Relaxed structures from a DFT study of the reaction Ti-O + HCl → Ti-Cl + H-O of one molecule with one Ti-O bond in amorphous TiO2

They can include metastable forms, forms that only their symmetry keeps from distorting, and reference structures, such as a clean host or a free molecule. Many lattices were held, and may come from another functional. Learned potentials proposed many of the starting structures, and made any amorphous part.

A cell of the film after the reaction (1 Cl, 1 H, 72 O and 36 Ti atoms), relaxed in r2SCAN+rVV10:
110
Lattice="10.7919 -0.0655 -0.2693 -0.0672 10.9667 -0.2822 -0.2748 -0.2858 10.7165" pbc="T T T"
O 10.602 1.458 -0.228
O 10.649 4.065 -0.205
O 9.64 9.495 -0.218
O 7.005 10.325 -0.092
O 8.315 5.391 0.024
O 1.152 6.566 0.04
Ti 3.173 10.074 -0.037
O 1.513 10.682 -0.044
Ti 7.22 3.407 0.135
Ti 6.557 6.635 0.204
O 2.633 2.593 0.317
Ti 4.131 3.618 0.414
O 5.942 4.842 0.415
Ti 10.608 10.799 0.532
O 4.248 0.58 0.743
Ti 0.933 2.873 0.832
O 6.809 1.664 0.873
O 5.443 7.81 0.987
O 3.202 6.584 1.326
O 10.271 6.177 1.481
O 8.153 3.529 1.742
O 3.247 9.345 1.657
O 9.208 0.668 1.777
O 7.636 6.945 1.843
Ti 7.416 0.005 2.01
O 1.725 4.405 1.975
Ti 8.729 5.361 2.033
Ti 1.499 6.322 2.019
O 4.574 3.579 2.219
Ti 4.957 8.655 2.523
O 0.451 10.212 2.476
O 5.83 10.176 2.458
O 0.463 2.328 2.557
O 8.312 9.607 2.92
Ti 9.174 2.237 3.002
O 9.931 4.096 3.114
O 1.458 7.823 3.07
O 7.399 1.369 3.28
Ti 2.22 9.605 3.279
Ti 1.136 3.869 3.668
Ti 7.877 7.751 3.673
Ti 10.006 9.989 3.687
O 8.371 5.878 3.887
O 5.918 7.628 3.858
O 9.87 8.064 3.89
Ti 4.51 3.85 3.954
O 1.034 5.696 3.984
O 3.709 8.664 4.044
O 2.948 0.292 4.094
O 3.901 5.659 4.069
O 10.072 0.987 4.24
O 2.727 3.153 4.469
O 5.008 2.057 4.649
O 8.463 2.895 4.703
O 1.064 9.492 4.83
O 6.077 4.397 4.864
Ti 0.689 7.387 4.911
Ti 9.42 4.642 4.961
Ti 4.248 7.074 5.045
Ti 6.844 1.712 5.063
Ti 3.196 1.466 5.366
O 0.228 3.573 5.485
O 7.838 8.302 5.455
O 10.265 6.219 5.705
O 2.455 7.194 5.694
O 9.747 10.174 5.7
O 7.072 0.085 5.798
Ti 10.577 1.868 5.894
O 1.437 0.995 6.207
O 8.439 4.713 6.496
Ti 8.063 9.804 6.469
Ti 6.546 4.646 6.593
O 6.568 2.648 6.717
O 4.833 5.882 6.66
Ti 0.861 10.179 6.719
O 4.224 0.772 6.781
O 9.144 1.661 6.964
O 0.65 8.258 7.02
O 4.347 8.251 6.95
Ti 9.045 6.718 7.121
O 7.123 6.45 7.239
O 3.65 3.241 7.301
O 2.562 9.867 7.355
Ti 2.37 7.88 7.526
Ti 4.62 10.153 7.511
O 6.408 9.198 7.721
O 8.857 8.435 7.789
Ti 5.202 2.307 7.908
Ti 5.756 7.377 8.015
Ti 3.893 4.893 8.076
O 2.437 6.101 8.129
O 5.711 4.183 8.311
Cl 0.575 2.914 8.351
O 0.179 -0.003 8.521
O 5.806 0.626 8.541
O 9.756 6 8.544
O 8.367 -0.166 8.634
Ti 9.314 1.418 8.769
H 0.751 -0.044 9.321
O 4.781 6.476 9.305
O 4.319 9.859 9.262
Ti 7.927 9.193 9.361
O 8.003 2.519 9.485
O 7.052 7.514 9.608
O 2.522 8.164 9.559
O 3.218 4.575 9.922
O 4.988 2.379 9.965
Ti 2.649 6.43 10.242
Ti 9.883 5.435 10.275
Ti 5.431 0.426 10.417

A cell of the film with the gas or its products, at a minimum along the reaction's path (1 Cl, 1 H, 72 O and 36 Ti atoms), relaxed in r2SCAN+rVV10:
110
Lattice="10.7919 -0.0655 -0.2693 -0.0672 10.9667 -0.2822 -0.2748 -0.2858 10.7165" pbc="T T T"
O 10.711 4.045 -0.319
O 9.641 9.486 -0.272
O 10.646 1.466 -0.228
O 7 10.31 -0.113
O 8.32 5.349 0.016
O 1.14 6.565 0.041
Ti 3.162 10.064 -0.026
Ti 7.22 3.359 0.098
O 1.522 10.669 0.053
Ti 6.542 6.616 0.184
O 2.686 2.599 0.38
Ti 4.178 3.644 0.422
O 5.938 4.846 0.412
Ti 10.621 10.773 0.503
O 4.248 0.563 0.735
Ti 0.972 2.869 0.829
O 6.766 1.641 0.884
O 5.45 7.802 0.982
O 3.194 6.574 1.32
O 10.267 6.125 1.474
O 9.173 0.676 1.686
O 8.146 3.499 1.734
O 3.235 9.329 1.675
O 7.635 6.916 1.831
Ti 7.401 -0.007 1.988
O 1.704 4.404 1.973
Ti 8.72 5.328 2.033
Ti 1.498 6.309 2.013
O 4.591 3.61 2.24
O 5.811 10.173 2.449
O 0.45 2.323 2.536
Ti 4.931 8.657 2.508
O 0.414 10.147 2.457
Ti 9.153 2.223 2.903
O 8.299 9.563 2.866
O 9.912 4.069 3.119
O 1.459 7.795 3.091
O 7.4 1.372 3.262
Ti 2.182 9.601 3.302
Ti 7.839 7.718 3.622
Ti 1.123 3.864 3.678
Ti 10.001 9.897 3.672
O 5.911 7.619 3.839
O 8.366 5.847 3.886
O 9.839 8.008 3.899
Ti 4.51 3.86 3.97
O 1.017 5.674 4
O 2.876 0.3 4.113
O 10.039 0.887 4.08
O 3.91 5.661 4.108
O 3.702 8.675 4.056
O 2.715 3.159 4.461
O 4.975 2.037 4.646
O 8.594 2.756 4.763
O 1.021 9.477 4.831
O 6.116 4.333 4.854
Ti 0.691 7.398 4.919
Ti 6.804 1.712 5.032
Ti 9.462 4.641 4.969
Ti 4.222 7.105 5.064
Ti 3.155 1.481 5.371
O 7.814 8.302 5.426
O 0.23 3.515 5.493
Ti 10.339 1.789 5.673
O 10.291 6.199 5.719
O 2.429 7.199 5.713
O 9.692 10.272 5.67
O 7.054 0.107 5.786
O 1.35 1.12 6.244
Ti 8.007 9.768 6.435
O 8.457 4.692 6.475
Ti 6.572 4.629 6.592
O 6.603 2.623 6.715
O 4.872 5.887 6.654
O 4.171 0.795 6.793
Ti 0.75 10.284 6.845
O 4.352 8.242 6.924
O 9.316 1.907 7.126
Ti 9.066 6.726 7.12
O 0.603 8.291 7.062
O 3.707 3.276 7.24
O 7.153 6.438 7.227
O 2.562 9.863 7.347
Ti 2.319 7.939 7.533
Ti 4.559 10.144 7.503
H 1.484 2.224 7.61
O 6.404 9.182 7.711
O 8.857 8.447 7.756
Ti 5.222 2.303 7.891
Ti 5.762 7.367 7.98
Ti 3.917 4.917 8.071
O 2.475 6.117 8.13
O 5.75 4.176 8.307
O 0.129 0.116 8.478
O 5.777 0.607 8.518
Cl 1.026 3.122 8.456
O 9.764 5.998 8.543
O 8.321 -0.178 8.587
Ti 9.366 1.258 8.813
O 4.811 6.477 9.293
Ti 7.906 9.155 9.349
O 4.314 9.835 9.257
O 8.016 2.442 9.546
O 7.08 7.487 9.595
O 2.498 8.164 9.566
O 3.249 4.583 9.925
O 5.003 2.378 9.953
Ti 2.626 6.428 10.227
Ti 9.873 5.404 10.266
Ti 5.419 0.409 10.399

A cell of the film after the reaction (1 Cl, 1 H, 72 O and 36 Ti atoms), relaxed in r2SCAN+rVV10:
110
Lattice="10.7919 -0.0655 -0.2693 -0.0672 10.9667 -0.2822 -0.2748 -0.2858 10.7165" pbc="T T T"
O 10.618 1.455 -0.213
O 10.675 4.058 -0.213
O 9.638 9.458 -0.222
O 7.004 10.315 -0.073
O 8.317 5.367 0.023
O 1.143 6.558 0.029
Ti 3.17 10.064 -0.032
O 1.52 10.651 0.037
Ti 7.234 3.379 0.121
Ti 6.537 6.629 0.213
O 2.645 2.606 0.305
Ti 4.151 3.628 0.401
O 5.941 4.845 0.406
Ti 10.629 10.771 0.496
O 4.237 0.585 0.717
Ti 0.949 2.863 0.833
O 6.784 1.645 0.905
O 5.451 7.823 1.017
O 3.199 6.574 1.304
O 10.272 6.169 1.468
O 8.174 3.497 1.741
O 3.249 9.349 1.675
O 9.214 0.661 1.773
O 7.636 6.927 1.838
Ti 7.405 0.035 2.01
O 1.73 4.404 1.982
Ti 8.738 5.34 2.02
Ti 1.502 6.311 2.003
O 4.583 3.612 2.21
Ti 4.947 8.706 2.527
O 0.433 10.178 2.468
O 5.808 10.238 2.463
O 0.477 2.327 2.569
O 8.277 9.59 2.926
Ti 9.22 2.23 2.954
O 9.939 4.094 3.103
O 1.478 7.815 3.069
O 7.456 1.396 3.312
Ti 2.174 9.615 3.287
Ti 7.851 7.745 3.631
Ti 1.152 3.873 3.688
Ti 9.995 9.948 3.676
Ti 4.543 3.917 3.935
O 8.384 5.868 3.865
O 5.939 7.681 3.856
O 9.866 8.044 3.86
O 1.029 5.7 3.98
O 2.891 0.329 4.064
O 3.935 5.704 4.065
O 3.711 8.702 4.063
O 10.141 0.946 4.219
O 2.777 3.196 4.465
O 5.05 2.05 4.6
O 8.64 2.803 4.787
O 6.124 4.395 4.839
O 1.045 9.497 4.837
Ti 9.476 4.702 4.943
Ti 0.694 7.413 4.889
Ti 6.887 1.663 5.095
Ti 4.212 7.133 5.069
Ti 3.333 1.498 5.271
O 0.247 3.604 5.482
O 7.872 8.208 5.482
O 10.286 6.247 5.705
O 2.431 7.21 5.705
O 9.686 10.159 5.66
O 7.03 0.032 5.785
Ti 10.292 1.936 5.806
O 1.452 1.136 6.304
O 8.45 4.73 6.448
Ti 8.031 9.715 6.464
Ti 6.555 4.648 6.585
O 4.844 5.871 6.649
O 6.546 2.649 6.692
O 4.217 0.775 6.751
Ti 0.73 10.208 6.841
O 4.349 8.234 6.935
O 8.995 1.669 6.992
H 1.61 1.638 7.147
Ti 9.038 6.726 7.112
O 0.611 8.277 7.096
O 3.633 3.224 7.324
O 7.126 6.421 7.287
O 2.566 9.862 7.363
Ti 2.337 7.931 7.548
Ti 4.568 10.139 7.506
O 6.399 9.179 7.713
O 8.848 8.435 7.801
Ti 5.194 2.31 7.911
Ti 5.75 7.369 8.021
Ti 3.891 4.904 8.066
O 2.452 6.108 8.12
Cl 0.491 2.973 8.29
O 5.714 4.175 8.3
O 0.093 0.09 8.427
O 5.767 0.614 8.531
O 9.744 5.994 8.534
O 8.337 -0.192 8.659
Ti 9.356 1.314 8.771
O 4.772 6.474 9.313
O 4.34 9.82 9.271
Ti 7.915 9.173 9.387
O 8.021 2.469 9.532
O 7.039 7.505 9.621
O 2.505 8.162 9.563
O 3.218 4.567 9.906
O 5.017 2.377 9.969
Ti 2.635 6.419 10.22
Ti 9.879 5.419 10.262
Ti 5.43 0.407 10.41

A cell of the film after the reaction (1 Cl, 1 H, 72 O and 36 Ti atoms), relaxed in r2SCAN+rVV10:
110
Lattice="10.6624 0.0997 0.0212 0.0999 10.5433 0.1123 0.0217 0.1179 11.0755" pbc="T T T"
O 8.022 9.89 0.121
Ti 6.998 3.57 0.187
O 7.531 5.594 0.304
O 6.313 7.677 0.406
O 0.273 9.213 0.429
Ti 9.106 6.497 0.589
O 3.098 9.404 0.671
Ti 5.069 8.826 0.938
O 10.258 5.153 1.013
O 9.646 1.188 1.073
Ti 9.792 2.98 1.089
Ti 9.34 9.975 1.369
O 5.602 3.859 1.536
Ti 1.356 5.034 1.744
Ti 1.612 8.68 1.654
O 9.101 7.922 1.761
O 8.1 3.471 1.896
Ti 4.703 5.567 1.861
O 1.475 6.909 1.853
O 0.814 3.081 1.963
O 5.933 9.85 2.114
O 4.304 7.502 2.253
O 3.246 4.948 2.68
O 0.24 9.226 2.933
O 4.104 0.981 3.149
Ti 6.588 3.42 3.128
O 2.593 9.371 3.148
O 8.599 10.04 3.106
O 6.095 5.548 3.281
O 6.887 1.632 3.428
O 9.082 6.135 3.536
Ti 5.671 0.165 3.584
O 0.757 4.826 3.566
Ti 9.377 8.137 3.619
O 1.54 1.192 3.738
O 9.636 2.143 3.654
Ti 0.596 2.853 3.869
Ti 3.68 8.104 3.938
O 4.781 3.242 4.191
Ti 8.611 0.801 4.391
O 7.693 7.937 4.359
O 5.128 8.978 4.42
Ti 7.424 5.981 4.535
Ti 1.207 10.001 4.515
Ti 3.328 1.621 4.631
O 7.534 3.989 4.647
Ti 3.699 4.522 4.782
Ti 10.353 5.663 4.937
O 3.787 6.507 4.946
O 2.344 3.248 5.008
O 10.572 7.543 5.002
O 7.084 10.345 5.207
O 10.154 10.343 5.233
O 2.191 8.528 5.361
O 10.436 3.708 5.546
O 4.707 0.881 5.626
Ti 6.711 8.654 5.846
O 2.113 0.506 5.916
O 6.306 6.692 5.886
O 8.767 5.596 6.013
O 1.265 5.572 6.123
O 8.399 1.664 6.205
Ti 8.411 3.674 6.348
O 4.349 4.606 6.49
Ti 4.519 6.875 6.714
Ti 1.346 7.443 6.671
O 5.109 8.649 6.885
O 8.227 8.894 6.954
Ti 0.916 4.05 7.27
Ti 5.031 0.465 7.376
O 7.022 3.913 7.353
Ti 8.626 0.268 7.549
O 2.884 6.836 7.633
Ti 1.548 0.399 7.652
O 10.487 7.187 7.721
O 10.389 1.094 7.827
O 1.28 9.115 7.761
O 9.78 3.784 7.914
H 6.4 6.165 7.907
O 1.785 2.55 8.012
O 5.131 2.149 8.059
Ti 5.247 3.94 8.106
O 5.459 6.023 8.18
O 3.46 0.18 8.261
O 6.749 10.5 8.263
Ti 8.938 7.806 8.361
O 1.344 4.954 8.747
O 9.542 9.506 8.907
O 7.452 6.973 8.955
O 8.308 1.378 9.057
O 3.667 4.343 9.103
Ti 9.83 2.494 9.201
Cl 4.326 8.079 9.557
Ti 0.568 8.795 9.649
Ti 2.845 6.067 9.722
Ti 2.212 3.309 9.832
O 6.171 4.42 9.814
O 1.556 10.474 9.754
Ti 6.861 0.488 10.101
O 1.678 7.407 10.084
Ti 3.243 0.21 10.211
Ti 6.196 6.418 10.189
O 9.72 7.442 10.197
O 0.483 2.69 10.413
O 8.801 3.407 10.546
O 3.158 1.947 10.583
O 5.224 10.38 10.606
O 6.592 1.958 11.05
O 2.16 4.795 11.118
O 4.421 5.94 11.123

A cell of the film after the reaction (1 Cl, 1 H, 72 O and 36 Ti atoms), relaxed in r2SCAN+rVV10:
110
Lattice="10.6624 0.0997 0.0212 0.0999 10.5433 0.1123 0.0217 0.1179 11.0755" pbc="T T T"
O 2.206 4.674 0.141
O 4.374 6.033 0.081
Ti 6.98 3.574 0.234
O 7.973 9.961 0.205
O 3.323 8.782 0.331
O 0.121 9.017 0.255
O 7.439 5.678 0.449
Ti 9.094 6.42 0.733
Ti 5.104 8.661 0.936
O 9.682 1.156 1.098
O 10.213 5.006 1.107
O 2.034 0.272 1.162
Ti 9.793 2.951 1.206
Ti 1.63 8.366 1.171
Ti 9.399 9.936 1.328
O 5.569 3.856 1.584
Ti 1.383 4.902 1.772
O 1.26 6.76 1.778
Ti 4.705 5.555 1.869
O 9.062 7.925 1.856
O 8.039 3.441 1.964
O 0.865 3.019 2.071
O 5.891 9.836 2.153
O 4.769 7.382 2.342
O 0.398 9.341 2.673
O 3.263 4.975 2.773
O 2.76 8.815 2.761
Ti 1.903 10.482 2.948
Ti 6.568 3.469 3.189
O 8.719 10.073 3.168
O 3.791 0.565 3.448
O 6.833 1.579 3.454
O 6.063 5.397 3.47
O 9.677 2.191 3.631
O 9.075 6.12 3.594
O 0.794 4.816 3.667
Ti 9.451 8.228 3.681
Ti 5.68 10.604 3.706
Ti 0.631 2.931 4.036
O 1.583 1.331 4.109
Ti 3.737 8.032 4.096
Ti 8.49 0.983 4.265
O 4.799 3.113 4.261
O 7.823 7.944 4.532
O 5.247 8.92 4.529
Ti 7.496 5.973 4.639
O 7.604 3.947 4.703
Ti 3.84 4.539 4.83
O 0.083 7.417 4.891
Ti 3.394 1.661 4.963
Ti 10.376 5.671 4.994
O 3.821 6.448 5.01
O 2.461 3.387 5.202
O 7.144 10.334 5.234
O 2.484 8.563 5.381
H 6.521 0.479 5.625
O 10.447 3.701 5.643
Cl 10.175 10.136 5.595
O 5.028 0.916 5.681
O 6.296 6.696 6.025
Ti 6.644 8.525 6
O 8.776 5.612 6.075
O 8.364 1.702 6.168
O 1.14 5.675 6.281
O 2.691 0.846 6.428
Ti 8.403 3.615 6.422
Ti 1.38 7.649 6.525
O 4.503 4.755 6.615
Ti 4.507 6.861 6.969
O 5.076 8.666 7.048
O 8.03 8.874 7.164
O 6.986 3.826 7.409
Ti 0.843 4.171 7.444
Ti 4.809 0.45 7.486
Ti 8.639 0.238 7.687
O 2.78 6.969 7.662
O 1.324 9.226 7.697
Ti 1.607 0.469 7.897
O 10.544 7.43 7.87
O 10.346 1.101 7.961
O 9.721 3.821 8.026
O 4.873 2.199 8.067
O 1.638 2.612 8.177
Ti 5.258 3.908 8.162
O 6.557 10.614 8.343
Ti 8.873 7.712 8.453
O 4.838 6.42 8.736
O 7.447 6.605 8.72
O 3.529 10.57 8.743
O 1.327 5.061 8.887
O 9.423 9.477 9.008
O 8.251 1.391 9.121
O 3.604 4.32 9.138
Ti 9.804 2.49 9.292
Ti 0.569 8.658 9.471
Ti 3.032 6.046 9.62
O 6.134 4.415 9.832
O 1.46 10.43 9.819
Ti 2.163 3.319 9.966
Ti 6.271 6.389 10.049
Ti 6.739 0.477 10.174
O 9.575 7.255 10.238
O 1.775 7.48 10.164
Ti 3.135 0.213 10.544
O 0.428 2.714 10.548
O 3.214 2.034 10.591
O 8.76 3.403 10.649
O 6.261 8.053 10.846
O 5.113 10.442 10.809
O 6.511 1.998 11.062

A cell of the film after the gas was taken out (72 O and 36 Ti atoms), relaxed in r2SCAN+rVV10:
108
Lattice="10.6624 0.0997 0.0212 0.0999 10.5433 0.1123 0.0217 0.1179 11.0755" pbc="T T T"
O 2.154 4.619 0.119
Ti 6.976 3.625 0.212
O 4.35 5.94 0.181
O 3.319 8.743 0.181
O 0.14 9.001 0.195
O 8.035 9.982 0.369
O 7.396 5.692 0.455
Ti 9.051 6.446 0.669
O 2.198 0.43 0.967
O 9.691 1.194 1.121
Ti 9.786 2.997 1.088
O 10.216 5.105 1.082
Ti 5.002 8.713 1.087
Ti 1.686 8.466 1.165
Ti 9.566 9.95 1.389
O 5.553 3.813 1.594
Ti 1.364 4.96 1.789
O 1.454 6.824 1.788
O 9.145 7.925 1.828
O 0.776 3.07 2.005
O 8.039 3.469 1.951
Ti 4.658 5.475 1.984
O 5.85 9.84 2.281
O 4.716 7.302 2.397
O 0.644 9.515 2.512
O 3.033 9.044 2.562
Ti 2.002 0.145 2.654
O 3.188 4.895 2.816
Ti 6.581 3.446 3.158
O 3.785 0.748 3.439
O 6.771 1.566 3.427
O 8.973 9.996 3.4
O 5.996 5.316 3.515
O 0.684 4.854 3.628
O 8.931 6.054 3.628
O 9.568 2.125 3.671
Ti 9.158 8.084 3.672
Ti 0.433 2.918 3.921
Ti 5.596 10.603 3.862
O 1.592 1.525 3.954
Ti 3.642 7.998 4.023
Ti 8.284 0.936 4.325
O 7.487 7.842 4.323
O 4.712 3.147 4.382
O 5.034 8.926 4.627
Ti 7.356 5.899 4.721
O 7.545 3.859 4.75
Ti 3.303 1.724 5.015
Ti 3.818 4.568 5.018
Ti 10.29 5.69 4.996
O 3.832 6.459 5.017
O 10.407 7.653 4.981
O 2.201 8.559 5.035
O 7.068 10.251 5.128
O 2.442 3.488 5.59
O 10.4 3.738 5.585
O 4.82 0.832 5.728
Ti 6.658 8.605 5.943
O 8.698 5.567 6.118
O 6.277 6.726 6.071
O 2.304 0.803 6.21
O 8.477 1.498 6.155
O 1.06 5.766 6.183
Ti 8.448 3.593 6.427
Ti 1.279 7.748 6.387
O 4.58 4.836 6.75
O 8.21 8.913 6.953
Ti 4.526 6.93 7.055
O 5.215 8.77 7.133
Ti 1.004 4.111 7.241
O 2.796 7.246 7.323
Ti 4.987 0.309 7.486
O 7.084 3.709 7.472
O 1.045 9.281 7.492
Ti 8.578 0.233 7.774
Ti 1.538 0.469 7.795
O 9.833 3.812 7.935
O 10.52 7.367 7.888
O 10.303 1.078 7.96
O 5.009 2.116 8.057
O 1.632 2.511 8.144
Ti 5.302 3.825 8.206
Ti 8.839 7.724 8.369
O 6.731 10.533 8.45
O 3.562 10.572 8.526
O 1.494 4.986 8.684
O 7.284 6.81 8.744
O 4.652 6.612 8.887
O 9.362 9.428 9.024
O 8.29 1.407 9.216
Ti 9.83 2.526 9.23
O 3.699 4.281 9.2
Ti 0.552 8.583 9.39
O 1.544 10.259 9.695
Ti 2.192 3.268 9.841
O 6.16 4.492 9.809
Ti 3.04 5.96 9.866
O 1.767 7.381 10.018
Ti 6.181 6.476 10.108
O 9.542 7.238 10.181
Ti 6.817 0.463 10.29
Ti 3.199 0.16 10.369
O 3.277 1.989 10.351
O 0.43 2.718 10.505
O 8.76 3.49 10.585
O 5.152 10.432 10.796
O 6.537 2.034 11.076
O 6.192 8.04 11.078

A cell of the film after the reaction (1 Cl, 1 H, 72 O and 36 Ti atoms), relaxed in r2SCAN+rVV10:
110
Lattice="10.6624 0.0997 0.0212 0.0999 10.5433 0.1123 0.0217 0.1179 11.0755" pbc="T T T"
O 2.3 4.734 0.076
Ti 6.884 3.53 0.159
O 8.117 9.98 0.232
O 7.507 5.735 0.299
O 4.757 6.429 0.301
O 0.28 9.08 0.489
Ti 9.152 6.408 0.595
O 3.125 9.117 0.554
Ti 5.006 8.467 0.674
O 10.327 5.08 1.089
O 9.745 1.23 1.201
Ti 9.833 3.091 1.341
Ti 9.451 10.045 1.428
O 5.512 3.894 1.534
Ti 1.633 8.585 1.691
O 7.926 3.633 1.817
Ti 1.542 4.926 1.764
O 9.05 7.856 1.766
O 1.123 3.038 1.915
O 6.06 9.32 1.857
Ti 4.803 5.617 1.987
O 1.469 6.862 2.037
O 4.299 7.487 2.421
O 3.306 4.957 2.781
O 4.766 0.897 3.034
O 0.217 9.197 2.972
Ti 6.641 3.466 3.108
O 2.641 9.403 3.099
O 8.471 9.991 3.119
O 9.689 3.056 3.19
O 6.151 5.542 3.345
O 7.192 1.649 3.377
Ti 6.286 10.351 3.352
O 2.132 1.251 3.586
O 0.892 4.741 3.597
O 9.061 6.063 3.6
Ti 9.335 8.06 3.558
Ti 0.755 2.684 3.796
H 0.953 7.089 3.919
Ti 3.734 8.165 4.037
O 10.468 1.08 4.134
O 4.903 3.29 4.215
Ti 3.81 1.73 4.343
Ti 8.58 0.948 4.407
O 5.271 9.018 4.375
Ti 1.358 10.224 4.391
O 7.751 7.874 4.497
O 0.262 7.17 4.615
O 7.509 3.936 4.709
Ti 7.489 5.932 4.686
Ti 3.727 4.587 4.857
Ti 10.399 5.331 4.905
O 2.53 3.259 5.034
O 3.728 6.566 5.034
O 7.148 10.339 5.183
O 2.178 8.647 5.327
O 10.526 3.525 5.599
Cl 9.947 9.561 5.737
O 4.453 0.839 5.754
Ti 6.643 8.668 5.898
O 1.649 0.505 5.978
O 8.786 5.473 6.041
O 6.269 6.707 6.013
O 8.434 1.639 6.161
O 1.147 5.491 6.19
Ti 8.381 3.59 6.434
O 4.466 4.748 6.587
Ti 1.269 7.549 6.584
Ti 4.598 6.868 6.904
O 5.026 8.708 6.954
O 7.893 8.805 7.227
Ti 0.851 3.933 7.28
O 6.982 3.771 7.409
Ti 4.894 0.388 7.456
O 2.723 6.895 7.542
O 10.31 7.22 7.457
Ti 1.425 0.478 7.711
Ti 8.569 0.161 7.756
O 1.249 9.059 7.846
O 10.274 1.085 7.973
O 9.741 3.746 7.971
O 4.969 2.132 8.067
O 1.757 2.509 8.071
Ti 5.213 3.865 8.151
O 6.657 10.585 8.344
Ti 8.873 7.634 8.399
O 3.43 10.64 8.448
O 7.539 6.449 8.646
O 4.762 6.433 8.705
O 1.317 4.972 8.755
O 9.489 9.413 8.955
O 3.607 4.218 9.119
O 8.238 1.307 9.21
Ti 2.787 6.024 9.277
Ti 9.714 2.514 9.356
Ti 0.609 8.734 9.664
O 6.075 4.418 9.793
O 1.445 10.448 9.852
Ti 2.193 3.309 9.995
Ti 6.298 6.465 9.971
O 1.877 7.453 10.006
O 9.769 7.297 10.146
Ti 6.767 0.364 10.213
Ti 3.14 0.167 10.267
O 0.444 2.742 10.449
O 6.358 8.215 10.449
O 8.714 3.405 10.643
O 5.068 10.282 10.562
O 3.081 1.898 10.71
O 6.462 1.902 11.076
